Calculated properties

formula	space group	theory	volume [Å³/atom]
Ca2MgHgAs4	No. 119	MACE-MPA-0 (machine-learned potential)	23.0
Zn3SSeTe	No. 44	Stillinger-Weber (force field)	23.8